## hydroxylated α-cristobalite SiO<sub>2</sub>(101) (single silanols, 4.9 OH/nm²), C atom (in C12H31GaN3; bonded to 3 H and C; C-C 1.53 Å; one of 5 alike) of reacted Ga(NEt2)3 (turned into C12H31GaN3 (with H from the slab, on O)), coverage 0.61 per nm²
r2SCAN ΔSCF on r2SCAN+rVV10 geometries results
remark: not checked against measurements; other products may be lower
core-level C 1s binding-energy shift (relative to C bonded to 3 H and C in gaseous Ga(NEt2)3): 0.25 eV
initial-state part of the C 1s shift (relative to C bonded to 3 H and C in gaseous Ga(NEt2)3): 0.72 eV
final-state (screening) part of the C 1s shift (relative to C bonded to 3 H and C in gaseous Ga(NEt2)3): -0.47 eV